DFT results

bare amorphous Al2O3, surface Al atom (bonded to 4 O, and to Cl of the adsorbate; 1.0 Å below the adsorbate-free surface's top heavy atom) beside reacted HfCl4 (split into Cl3Hf (on Al and O) and Cl (on Al)), coverage 0.90 per nm² / r²SCAN+rVV10 (remark: one small patch, and a learned potential made the glass; other products may be lower) / distance from Al to its nearest bonded O neighbour: 1.80 Å / distance from Al to its farthest bonded O neighbor: 1.91 Å / d(Al–Cl_ads): 2.23 Å